- reaction CH3OH* → CH2OH* + H* on Ir(111) precovered with 1.9 hfac per nm², 1.61 nm² cell, hfac: hexafluoroacetylacetonate: r²SCAN+rVV10//rev-vdW-DF2 (remark: the same calculation in rev-vdW-DF2 missed its lab check on clean surfaces' barriers; any barrier to entering the layer is left out) transition-state energy referenced to the vapour-phase reactant -0.24 eV
- Zn diffusion along the coincidence interface of Cu(111) with Al-terminated α-Al2O3(0001), matched at 13:4 surface cells, rotated by 13.9°, Al2O3 strained by -4.2% and -4.2%: DFT (r2SCAN) (remark: this method missed its lab check; an idealized interface; metastable, as the host can rebuild around the defect; the cell's two interfaces act on each other across the thin layer) E_segr vs the solute in its ground-state site in bulk Cu (<0 = bound) -0.55 eV
- pristine Si(001)(2×1), band of the scissor of GeH2 bonded to two Ge (mixed with the scissor of GeH2 bonded to Ge; one mode per cell) at the reacting site after the step Ge2H6(g) → Ge2H5* + H* (at the two atoms of one dimer (bare Si and bare Ge)), 2.4 nm² cell: r²SCAN+rVV10 (remark: the product may have lower forms) vibrational frequency in the harmonic approximation 848 cm-1, harmonic frequency with H replaced by D 604 cm-1
- reaction N2H4* → 2 NH2* on Ru(0001) precovered with 2.0 tmm per nm², 1.02 nm² cell, tmm: trimethylenemethane: rev-vdW-DF2 (remark: not checked against measurements) reaction energy E_rxn, non-interacting separate adsorbates -1.83 eV
- the transition state of the gas-phase protolysis Rh(CH2CHCHCH2)Cp + HI → Rh(CH2CHCHCH2)I + CpH, singlet path: ωB97X-D3(BJ) imaginary frequency ν‡ (absolute value) 134 cm-1, Rh–H bond length (additional bond between the reactants) 2.02 Å, Mayer bond order for the additional inter-reactant Rh-H bond 0.14, Hirshfeld partial charge summed over the first reactant's atoms 0.55 e
- 3C-SiC [F-43m], Mn on Si's site, 3C polytype, charge +1, spin 1, about Td symmetry, nucleus: Si with 4 C at 1.88 to 1.89 Å, 5.35 Å from the atom with the most spin, mean of 12 alike: hybrid DFT (HSE06) (remark: may be spin-contaminated; the isotropic part lacks core polarization) weakest principal silicon-29 hyperfine coupling -0.26 MHz, intermediate-magnitude principal value of the ²⁹Si hyperfine tensor -0.30 MHz, largest-magnitude principal value of the ²⁹Si hyperfine tensor -0.64 MHz
- hydroxylated m-ZrO2(-111) slab with 4.5 bridge-bonded OH per nm² of surface, F atom (in C5HF6O2; bonded to C; one of 6 alike) of reacted hexafluoroacetylacetone (enol) (split into C5HF6O2 (on Zr) and H (on O)), coverage 0.75 per nm²: HSE06 ΔSCF on r²SCAN+rVV10 geometries (remark: not checked against measurements; other products may be lower) F 1s chemical shift relative to F bonded to C in gas-phase Hhfac, mean over 6 alike atoms -1.20 eV
- Sc at the Σ13 (431)[-111] symmetric tilt grain boundary in bcc Mo, one solute atom per 1.01 nm²: DFT (r2SCAN) (remark: only its sign was checked against measurements) ΔW_sep per solute atom (Rice-Wang), solute at the most stable site of either fracture surface, negative for embrittlement -0.54 eV, W_sep(segregated) − W_sep(clean), solute at the lowest-energy site on either fracture surface -0.09 J/m^2
- Ag(100) + 18.1 O/nm² (adsorbed on the bare surface), reaction 1/2 O2(g) → O(surface), 1.33 nm² cell: rev-vdW-DF2//r²SCAN+rVV10 (remark: r2SCAN+rVV10 missed its lab check; a rebuilt layer, which a real surface needn't reach; the slab may be too thin) average ΔE of reaction over the coverage range from zero to the present coverage -0.43 eV, mean energy of reaction for raising the coverage from 12.0 per nm² to this value -0.37 eV
- MgO [Fm-3m], F on O's site next to interstitial H, charge +1, spin 1/2, about C3v symmetry, nucleus: H with 4 Mg at 1.89 to 2.00 Å, 3 O at 1.92 to 1.93 Å and 1 F at 1.98 Å, part of the defect and with the most spin: DD-PBE0 on HSE06 geometries (remark: this charge is never the stable one) ¹H isotropic hyperfine coupling constant 1178 MHz, electron–nuclear dipolar coupling A_dip of ¹H (A∥ = A_iso + 2A_dip) 0.84 MHz, site spin magnetisation (Voronoi-cell integration) 0.525 electrons
- AlMe2Cl adsorbed on fluorinated rutile SnO2(110), with 4.7 terminal F and 4.7 bridging F per nm², coverage 0.78 per nm², reacted: its Al on 2 F, rearranged, and in the adsorbate 1 Al-C bond opened and 1 C-C bond formed: RPBE-D3//r²SCAN+rVV10 (remark: not checked against measurements; electrons probably enter the slab's conduction band, so it's sensitive to the cell and method; depends on the slab's thickness) reactive adsorption energy (against half a free [AlMe2Cl]2 molecule) -2.97 eV
- diamond (C), Tc on a lattice site (Tc_C), charge 0, spin 1/2, about D2d symmetry, nucleus: C with 4 C at 1.50 to 1.56 Å, 2.59 Å from the atom with the most spin, mean of 8 alike: hybrid DFT (HSE06) ¹³C hyperfine A-tensor eigenvalue closest to zero 7.02 MHz, ¹³C hyperfine tensor eigenvalue with the second-largest absolute value 7.34 MHz, principal ¹³C hyperfine coupling constant of largest magnitude 11.4 MHz, core-polarization contribution to the ¹³C isotropic hyperfine coupling constant -0.59 MHz
- amorphous silicon oxycarbide with 9% C and no H (modelled as Si42C10O64), reaction Si-C + HCl → Si-Cl + H-C of one molecule with one Si-C bond, at one 1.89 Å bond picked as typical, with the attacked Si bonded to 2 O and 2 C, and the leaving C to 4 Si at angles of 82°, 112° and 120° to the bond: transition-state theory on r²SCAN+rVV10 (remark: not checked against measurements; the glass is a bond-switching model; no tunnelling or back reaction) decadic logarithm of the kinetic prefactor in s⁻¹ with the zero-point vibrational term at 900 °C 12.1
- AlCl3* → AlCl2* + Cl* on F-precovered, Al-terminated Al3Ti(110) (15.0 F/nm²), 1.4 nm² cell: harmonic transition-state theory on optB88-vdW//rev-vdW-DF2 (remark: the same calculation in rev-vdW-DF2 missed its lab check on clean surfaces' barriers; the saddle has no imaginary mode on a rigid slab; the surface itself rearranges; counts from the reactant's rearranged layer; may include a further rebuilding of the surface; any barrier to entering the layer is left out; may be too fast, as any rise to the separated fragments isn't counted) log10 of the reactive sticking coefficient at 300 °C, neglecting site blocking by the layer 0.0
- Si2CN4 [Aea2], In on C's site: r²SCAN with HSE06 band edges (remark: the host's gap may be too narrow; this method missed its lab check) (+2/+1) defect level above the top of the valence band 0.98 eV, (+2/+1) defect level below the bottom of the conduction band 4.79 eV
- Si2N2O with an amorphous structure, reaction Si-N + H2S → Si-SH + H-N of one molecule with one Si-N bond, at one 1.69 Å bond picked as typical, with the attacked Si bonded to 3 N and 1 O, and the leaving N to 3 Si at angles of 121° and 139° to the bond: transition-state theory on r²SCAN+rVV10 (remark: not checked against measurements; a learned potential made the glass; other bonds change too; the attacked bond doesn't fully break; no tunnelling or back reaction) decadic logarithm of the kinetic prefactor in s⁻¹ with the zero-point vibrational term at 900 °C 13.6
- GaP [F-43m], Ga vacancy at the P core of the 30° Shockley partial, Burgers vector 1/6⟨112⟩, line along ⟨110⟩, glide plane (111), core structure: glide set, with its core atoms paired along the line, one defect per 15.4 Å of line: DFT (r2SCAN) (remark: not checked against measurements; includes the potential of a charged line, which depends on the cell; a neighbour fills the vacancy at the core or in the bulk) (+1/-1) transition level above the bulk valence band maximum for the defect at the dislocation core 0.58 eV, (-1/-2) transition level above the bulk valence band maximum for the defect at the dislocation core 0.71 eV
- F_O defect in a-Ga-Zn-O (Ga/Zn = 1/1), at an O site originally bonded to Ga at 1.79 Å, Zn at 1.90 Å, Zn at 1.95 Å: DD-PBE0 (remark: a learned potential made the glass; not checked against measurements; one site in one model) Fermi level, counted upwards from the conduction band minimum, at which the ion takes two electrons and parts into a neutral O vacancy and a distant ion (charge +1) -0.65 eV
- α-cristobalite SiO2(101) with 4.9 single silanols per nm², band of the skeletal bend at CH bonded to two C (the lower in wavenumber of 2 such; one mode per cell) at the reacting site after the step O-H* + SiPh(OMe)3 → O-SiPh(OMe)2* + MeOH, 1.6 nm² cell: r²SCAN+rVV10 (remark: the product may have lower forms) contribution of the assigned motion to the band 60 %
- bare GaN(10-10), C atom (bonded to F and 2 C, and to Ga of the surface; one of 2 alike) of intact adsorbed hexafluorobutadiene, coverage 1.01 per nm²: r²SCAN on r²SCAN+rVV10 geometries C Bader charge (ground state) 0.36 e, final-state partial charge on C from Bader analysis, including the charge of the core hole -0.34 e, adsorbate Bader electron gain in the core-hole state (overstates charge transfer) 0.60
- MoSi2 [I4/mmm], cleavage through a sheet of Fe on Mo sites in the (001) plane, C11b structure, 2.44 Fe per nm² or 1 per 4 primitive cells of the plane, neutral cell, cut between atomic planes 1.33 Å apart, with Si outermost on both sides: DFT (r2SCAN) cohesive stress at a rigid separation of 0.25 Å 26.0 GPa, cohesive stress at a rigid separation of 0.45 Å 32.6 GPa, cohesive stress at a rigid separation of 0.56 Å 33.2 GPa, cohesive stress at a rigid separation of 0.65 Å 32.8 GPa, cohesive stress at a rigid separation of 0.9 Å 29.0 GPa, cohesive stress at a rigid separation of 1.4 Å 16.5 GPa
- ordered Hf0.5Zr0.5O2 [Pc, monoclinic], Al-Y pair (Al_Hf–Y_Zr), polar orthorhombic phase, Hf and Zr in alternate (001) planes, charge -1, spin 1/2, about C1 symmetry: r²SCAN on HSE06 geometries (remark: this charge is never the stable one) combined contribution of all aluminum atoms to the net spin magnetisation -0.01 electrons, combined contribution of all hafnium atoms to the net spin magnetisation -0.01 electrons, combined contribution of all oxygen atoms to the net spin magnetisation 1.03 electrons, combined contribution of all yttrium atoms to the net spin magnetisation 0.00 electrons, combined contribution of all zirconium atoms to the net spin magnetisation -0.01 electrons
- ZrSSe on ZrSe2 with the Se plane at the interface (Se-Zr-S upward), midway between AbC AbC and AbC BcA stacking, sites lettered from the bottom, anions in capitals, strained to a common lattice: rev-vdW-DF2 (remark: not checked against measurements; sensitive to the choice of valence shells) energy difference ΔE from the AbC AbC configuration 35.13 meV per unit cell, interlayer gap Δz between the interfacial atomic planes 3.154 Å
- gas-phase formation of Ta(PH2)I4 and HI from TaI5 and PH3 by protonolysis: ωB97M-V//ωB97X-D3(BJ) ratio of the Eckart tunneling-corrected to the uncorrected rate constant for the highest TS at 100 °C 1, ratio of the Eckart tunneling-corrected to the uncorrected rate constant for the highest TS at 200 °C 1, ratio of the Eckart tunneling-corrected to the uncorrected rate constant for the highest TS at 300 °C 1, ratio of the Eckart tunneling-corrected to the uncorrected rate constant for the highest TS at 400 °C 1
- HF2⁻-induced Si–Si cleavage of SiF3-Si(OH)3 in water (cluster model for Si), 3 further explicit waters, etchant at 1 mol/L, associative path: ωB97M-V/C-PCM//B3LYP-D4 (remark: this method missed its lab check) Gibbs free energy barrier at 25 °C (largest rise from the reactants or any preceding minimum) 48.8 kJ mol⁻¹, log10 of the Eyring rate constant per bond (s⁻¹) at 25 °C and 1 M etchant 4.2
- amorphous In-Ga-Zn oxide (In:Ga:Zn = 2:1:2), O atom (bonded to 2 In, 1 Ga and 1 Zn; 3.55 Å from the defect) at interstitial H (charge -1; as a hydroxyl; nearest metals Ga at 2.3 Å, Ga at 2.5 Å, Ga at 2.6 Å, Zn at 2.6 Å and In at 2.6 Å): DFT (r2SCAN) (remark: not checked against measurements; a learned potential made the glass; metals trap two of the electrons, and in HSE06 such forms are almost never as stable as charge +1; includes a lasting rearrangement of the glass; without the cell's charged background, about 0.2 eV higher per unit of positive charge; with the core hole its sign may differ) initial-state O 1s core-level binding energy shift relative to the O average in the defect-free film -0.47 eV, initial-state oxygen 1s core-electron binding energy minus that of the same atom without the defect -0.04 eV
- hexagonal Hf [P63/mmc, hexagonal], Nb in solid solution: RPBE on r²SCAN geometries (remark: the same calculation in r2SCAN missed its lab check on differences between solutes) equilibrium vacancy-mechanism diffusion activation energy Q, measured from its lowest-energy site 2.91 eV
- amorphous In-Zn oxide (In:Zn = 1:2), O atom (bonded to 1 In and 3 Zn; 3.96 Å from the defect) at an O vacancy with two H 4.3 Å away (charge 0; as two H on metals; the missing O was bonded to 4 In; the metals nearest to the vacant site are In at 2.2 Å, In at 2.7 Å, In at 2.7 Å, In at 2.9 Å and Zn at 3.0 Å): LAK on r²SCAN geometries (remark: such values missed their lab check; a learned potential made the glass; includes a lasting rearrangement of the glass) oxygen-17 quadrupolar coupling C_Q 1.98 MHz
- InGaZnO4 [P2/m], Mn on Ga's site, Ga and Zn ordered in rows, charge -1, spin 5/2, about Cs symmetry, nucleus: O with 1 Ga at 1.84 Å, 2 Zn at 1.94 to 2.19 Å and 1 Mn at 2.07 Å, 2.07 Å from the atom with the most spin, mean of 2 alike: r²SCAN on HSE06 geometries ¹⁷O C_Q -3.35 MHz, site spin magnetisation (Voronoi-cell integration) 0.073 electrons
- the second transition state in the aqueous oxidation of the Si-Si bond of SiH(OSiH3)(SiH3)-SiH3 (a cluster model of silicon's native oxide) by H2O2 with F⁻, 3 further explicit waters, etchant at 1 mol/L, its parts already together, multistep oxidation; at this point: Si-O forms, Si-Si breaks, O-O breaks and H transfer: B3LYP-D4/C-PCM d(Si–Si) for the bond to the leaving group 2.428 Å, imaginary frequency (absolute value) 361 cm-1
- Ga vacancy in the interface region of an Al2O3 overlayer on Ga-terminated GaAs(001), 0.1 Å into the GaAs from interface 1, the upper cation-terminated (001) face of GaAs against Al2O3, at a site bonded to 2 As + 3 O: TASK (remark: one site in one model; includes a wider rearrangement of the stack; the defect moves or rebonds away from this site; not converged with the cell's size; the same calculation in HSE06 missed its lab check) effective correlation energy U for defect charge q = 0 0.36 eV
- β-Si3N4(0001), bare and reconstructed, one impact of a neutral 15 eV Ar atom, incident along the normal, on a line that passes 1.78 Å from N 0.8 Å below the top and 0.46 Å from Si 1.9 Å below the top, slab at 0 K, depths below the host's highest atom, negative above it: r²SCAN molecular dynamics (remark: one trajectory, not a mean) distance between the projectile and the closest atom at time 1.3 fs 3.42 Å, distance between the projectile and the closest atom at time 8.9 fs 2.88 Å, distance between the projectile and the closest atom at time 16.7 fs 2.44 Å, distance between the projectile and the closest atom at time 24.9 fs 2.14 Å, distance between the projectile and the closest atom at time 35.3 fs 1.74 Å, distance between the projectile and the closest atom at time 37.8 fs 1.77 Å